Simulation summary

hydrogen interstitial in low-density a-InGaZnO₄ with a density of 5.24 g cm⁻³, number of atoms: 168, sample index: 3, Fermi level: CBM, reference: ½H₂ / r²SCAN (remark: a learned potential made the glass; not checked against measurements) / E_form (q = +1, most stable site): -1.27 eV / energy of formation at the most favourable site (charge -1, only the hydride included at -1): 0.39 eV / formation energy of a hydroxyl with two nearby trapped electrons at the most stable site in charge state -1: -0.41 eV
oxygen vacancy in amorphous indium–gallium oxide (In:Ga atomic ratio 3:1), number of atoms: 180, sample index: 7, Fermi level: CBM, reference: ½O₂ / HISS (remark: a learned potential made the glass; not checked against measurements) / E_form (q = +2, most stable site): 2.38 eV / E_form (q = 0, most stable site): 2.70 eV
an O vacancy in amorphous Ga-Zn oxide (Ga:Zn = 1:2), 156-atom sample no. 2, Fermi level at the conduction band minimum, against ½O2 / DD-PBE0 (remark: a learned potential made the glass; not checked against measurements) / E_form (q = +2, most stable site): 3.71 eV
interstitial H in amorphous In-Ga-Zn oxide (In:Ga:Zn = 3:1:1), 168-atom sample no. 4, Fermi level at the conduction band minimum, against ½H2 / DD-PBE0 (remark: a learned potential made the glass; not checked against measurements; includes a lasting rearrangement of the glass) / formation energy of a hydroxyl with two nearby trapped electrons at the most stable site in charge state -1: 0.39 eV
H_i in a-In-Ga-Zn-O (In:Ga:Zn = 1:4:1), number of atoms: 174, sample index: 3, Fermi level: CBM, reference: ½H₂ / HSE06 (relaxed in HSE06) (remark: a learned potential made the glass; not checked against measurements; includes a lasting rearrangement of the glass) / formation energy of a hydroxyl with two nearby trapped electrons at the most stable site in charge state -1: -0.07 eV
H_i in a-In-Ga-Zn-O (In:Ga:Zn = 4:1:1), number of atoms: 174, sample index: 4, Fermi level: CBM, reference: ½H₂ / DD-PBE0 (remark: a learned potential made the glass; not checked against measurements) / E_form (q = +1, most stable site): -1.25 eV / energy of formation at the most favourable site (charge -1, only the hydride included at -1): 0.39 eV
an O vacancy in amorphous In-Ga oxide (In:Ga = 1:1), 180-atom sample no. 4, Fermi level at the conduction band minimum, against ½O2 / r²SCAN (remark: a learned potential made the glass; not checked against measurements; corrected for the glass's own relaxation) / E_form (q = +2, most stable site): 1.74 eV
interstitial H in amorphous Ga-Zn-O with an Ga/Zn atomic ratio of 1/5, number of atoms: 150, sample index: 5, Fermi level: CBM, reference: ½H₂ / DD-PBE0 (remark: a learned potential made the glass; not checked against measurements) / E_form (q = +1, most stable site): -0.38 eV / energy of formation at the most favourable site (charge -1, only the hydride included at -1): 0.05 eV
H_i in a-In-Ga-Zn-O (In:Ga:Zn = 1:1:4), number of atoms: 156, sample index: 6, Fermi level: CBM, reference: ½H₂ / r²SCAN (remark: a learned potential made the glass; not checked against measurements; the trap may ionise in a larger cell) / formation energy of a hydroxyl with two nearby trapped electrons at the most stable site in charge state -1: 0.60 eV
interstitial H in amorphous In-Ga-Zn oxide (In:Ga:Zn = 2:2:1), mean over samples, Fermi level at the conduction band minimum, against ½H2 / HSE (remark: a learned potential made the glass; not checked against measurements) / E_form (q = +1, most stable site): -1.08 eV / energy of formation at the most favourable site (charge -1, only the hydride included at -1): 0.58 eV
H_i in a-In-Ga-Zn-O (In:Ga:Zn = 2:1:1), average over samples, Fermi energy at the conduction band bottom, with respect to ½H₂ / DD-PBE0 (remark: a learned potential made the glass; not checked against measurements) / E_form (q = +1, most stable site): -0.89 eV / energy of formation at the most favourable site (charge -1, only the hydride included at -1): 0.41 eV
H_i in a-In-Ga-Zn-O (In:Ga:Zn = 1:1:2), number of atoms: 162, sample index: 6, Fermi level: CBM, reference: ½H₂ / HSE (remark: a learned potential made the glass; not checked against measurements) / E_form (q = +1, most stable site): -1.05 eV / energy of formation at the most favourable site (charge -1, only the hydride included at -1): 0.51 eV
H_i in a-In-Ga-Zn-O (In:Ga:Zn = 10:1:1), number of atoms: 177, sample index: 1, Fermi level: CBM, reference: ½H₂ / HSE (remark: a learned potential made the glass; not checked against measurements; includes a lasting rearrangement of the glass) / formation energy of a hydroxyl with two nearby trapped electrons at the most stable site in charge state -1: 0.36 eV
interstitial H in amorphous In-Zn-O with an In/Zn atomic ratio of 1/2, number of atoms: 156, sample index: 5, Fermi level: CBM, reference: ½H₂ / DD-PBE0 (remark: a learned potential made the glass; not checked against measurements; includes a lasting rearrangement of the glass) / formation energy of a hydroxyl with two nearby trapped electrons at the most stable site in charge state -1: 0.12 eV
oxygen vacancy in amorphous indium–gallium–zinc oxide (In:Ga:Zn atomic ratio 2:3:1), number of atoms: 174, sample index: 1, Fermi level: CBM, reference: ½O₂ / r²SCAN (remark: a learned potential made the glass; not checked against measurements) / E_form (q = +2, most stable site): 1.82 eV / E_form (q = 0, most stable site): 2.84 eV
interstitial H in amorphous In-Ga-Zn oxide (In:Ga:Zn = 3:2:1), 174-atom sample no. 2, Fermi level at the conduction band minimum, against ½H2 / HISS (remark: a learned potential made the glass; not checked against measurements) / E_form (q = +1, most stable site): -0.70 eV / energy of formation at the most favourable site (charge -1, only the hydride included at -1): 0.43 eV
H_i in a-In-Ga-Zn-O (In:Ga:Zn = 1:3:2), number of atoms: 168, sample index: 1, Fermi level: CBM, reference: ½H₂ / HSE (remark: a learned potential made the glass; not checked against measurements; includes a lasting rearrangement of the glass) / formation energy of a hydroxyl with two nearby trapped electrons at the most stable site in charge state -1: -0.02 eV
oxygen vacancy in amorphous indium–zinc oxide (In:Zn atomic ratio 1:3), number of atoms: 153, sample index: 7, Fermi level: CBM, reference: ½O₂ / r²SCAN (remark: a learned potential made the glass; not checked against measurements) / E_form (q = +2, most stable site): 0.98 eV
interstitial H in amorphous In-Ga-O with an In/Ga atomic ratio of 1/5, number of atoms: 180, sample index: 8, Fermi level: CBM, reference: ½H₂ / HISS (remark: a learned potential made the glass; not checked against measurements) / E_form (q = +1, most stable site): -0.05 eV / energy of formation at the most favourable site (charge -1, only the hydride included at -1): 0.04 eV / formation energy of a hydroxyl with two nearby trapped electrons at the most stable site in charge state -1: -0.46 eV
interstitial H in amorphous In-Zn-O with an In/Zn atomic ratio of 5/1, number of atoms: 174, sample index: 6, Fermi level: CBM, reference: ½H₂ / HSE06 (relaxed in HSE06) (remark: a learned potential made the glass; not checked against measurements; includes a lasting rearrangement of the glass) / formation energy of a hydroxyl with two nearby trapped electrons at the most stable site in charge state -1: 0.67 eV
interstitial H in amorphous In-Ga oxide (In:Ga = 2:1), 180-atom sample no. 4, Fermi level at the conduction band minimum, against ½H2 / HISS (remark: a learned potential made the glass; not checked against measurements; includes a lasting rearrangement of the glass) / formation energy of a hydroxyl with two nearby trapped electrons at the most stable site in charge state -1: -0.11 eV
an O vacancy in amorphous Ga-Zn oxide (Ga:Zn = 5:1), 174-atom sample no. 6, Fermi level at the conduction band minimum, against ½O2 / HSE (remark: a learned potential made the glass; not checked against measurements) / E_form (q = +2, most stable site): 3.51 eV / E_form (q = 0, most stable site): 2.76 eV
H_i in a-In-Ga-Zn-O (In:Ga:Zn = 1:2:1), average over samples, Fermi energy at the conduction band bottom, with respect to ½H₂ / r²SCAN (remark: a learned potential made the glass; not checked against measurements) / E_form (q = +1, most stable site): -1.07 eV / energy of formation at the most favourable site (charge -1, only the hydride included at -1): 0.60 eV
an O vacancy in amorphous In-Ga-Zn oxide (In:Ga:Zn = 2:1:3), 162-atom sample no. 3, Fermi level at the conduction band minimum, against ½O2 / HSE06 (relaxed in HSE06) (remark: a learned potential made the glass; not checked against measurements) / E_form (q = 0, most stable site): 2.78 eV